CaP₅ (P2₁/m) | r2SCAN | total magnetic moment per atom: 0.0 Bohr magnetons per atom
Te₃Cl₂ (tritellurium dichloride) (P2₁/c) | G0W0@r2SCAN (with r2SCAN's spin-orbit coupling added) | theoretical direct bandgap E_g,dir (G0W0 with SOC): 2.03 eV | theoretical E_g,dir − E_g (G0W0+SOC): 0.02 eV
InCdPS (Pmn2₁) | a calculation of effective masses (r2SCAN on HSE06's structure, without spin-orbit coupling) (remark: or more) | m_h* along the heaviest direction: 50 m₀
Ti₂H₅ (R3̄m) | anisotropic Eliashberg theory in PBEsol | superconducting transition temperature from anisotropic Eliashberg theory: 0.5 K
MgHSCl (Pmn2₁) | LDA | 1/α at 30.4 nm (TDDFT): 367.1 nm | 1/α at 58.4 nm (TDDFT): 17.0 nm | R(30.4 nm) from TDDFT: 0.20 % | R(58.4 nm) from TDDFT: 8.2 % | attenuation length at λ = 30.4 nm normalized to its value at λ = 58.4 nm: 21.5
Al₃Ga₂Li (P4/mmm) | r2SCAN | cell volume per atom: 16 A^3/atom
InPb₂Br₅ (I4/mcm) | HSE06+D3 | theoretical smallest valence-to-conduction band separation at the same k-point: 3.47 eV | density ρ: 6.30 g/cc | E_hull (compound itself excluded from the hull): 5 meV per atom
huanzalaite (magnesium wolframate), temperature: 300 | Boltzmann equation in PET-MAD, on a structure that the potential relaxed and DFT didn't | Tr(κ_L)/3 at 300 K (BTE, ML interatomic potential): 6.80 W m⁻¹ K⁻¹ | highest principal lattice thermal conductivity at 300 K from the Peierls–Boltzmann equation with a machine-learned force field: 9.57 W m⁻¹ K⁻¹ | smallest eigenvalue of κ_lat (ML potential, phonon BTE, T = 300 K): 4.55 W m⁻¹ K⁻¹ | anisotropy factor κ_lat(max)/κ_lat(min) at T = 300 K from the BTE with MLIP force constants: 2.11 | Tr(κ_L)/3 of the isotope-pure crystal at 300 K from the phonon Boltzmann equation with an ML interatomic potential: 6.86 W m⁻¹ K⁻¹ | average phonon broadening relative to mode frequency at 300 K from the BTE with a machine-learning force field: 1.9 %